La3CrAl3Ge2 (space group P-62m), (10-10) surface, 12.4 Å film / SevenNet-l3i5 (machine-learned potential) / surface energy 0.76 J/m^2
(100) As4GeSnZn2 surface (space group I-4, tetragonal), 14.4 Å thick film / optB86b-vdW+U (remark: doubtful: it includes the strain energy of another functional's geometry) / surface energy 0.92 J/m^2
PtGaAl4 (space group I41/amd), (110) surface, 6.3 Å film / r2SCAN meta-GGA / surface energy 1.33 J/m^2
ScZnSn (space group Pnma), (010) surface, 8.6 Å film / HSE06 hybrid DFT (remark: doubtful: it includes the strain energy of another functional's geometry) / surface energy 1.01 J/m^2
(010) Ni3PtSi4 surface (space group P21/m, monoclinic), 6.8 Å thick film / r2SCAN+rVV10 (remark: doubtful: it includes the strain energy of another functional's geometry) / surface energy 1.93 J/m^2
(010) C2NY6 surface (space group C2/m, monoclinic), 7.1 Å thick film / PET-MAD-S 1.6 (machine-learned potential) / surface energy 1.31 J/m^2
CaV2O6 (space group C2/c), (001) surface, 11.1 Å film / PET-OMAD-S+D3(BJ) (machine-learned potential) / surface energy 0.73 J/m^2
(010) B2Cr2Ni surface (space group Immm, orthorhombic), 10.8 Å thick film / TM (remark: doubtful: it includes the strain energy of another functional's geometry) / surface energy 3.89 J/m^2
(11-20) As2CsKZn2 surface (space group P-3m1, trigonal), 10.5 Å thick film / DFT-LDA (remark: doubtful: it includes the strain energy of another functional's geometry) / surface energy 0.50 J/m^2
Sc3As2S (space group Immm), (001) surface, 11.3 Å film / r2SCAN meta-GGA / surface energy 1.54 J/m^2
(11-20) NaRhSe2 surface (space group R-3m, rhombohedral), 3.8 Å thick film / r2SCAN meta-GGA / surface energy 0.70 J/m^2
(010) AgAl2SiSr surface (space group Imm2, orthorhombic), 10.9 Å thick film / HSE12s (remark: doubtful: it includes the strain energy of another functional's geometry) / surface energy 0.93 J/m^2
Cd4ZnS5 (space group Imm2), (010) surface, 10.2 Å film / BEEF-vdW (remark: doubtful: it includes the strain energy of another functional's geometry) / surface energy 0.43 J/m^2
RuAsTe (space group P21/c), (001) surface, 14.7 Å film / rSCAN (remark: doubtful: it includes the strain energy of another functional's geometry) / surface energy 1.10 J/m^2
(11-20) Ge4NiPd2 surface (space group R-3m, rhombohedral), 7.7 Å thick film / r2SCAN meta-GGA / surface energy 1.01 J/m^2
Cs2ThI6 (space group P-3m1), (0001) surface, 6.8 Å film / r2SCAN meta-GGA / surface energy 0.04 J/m^2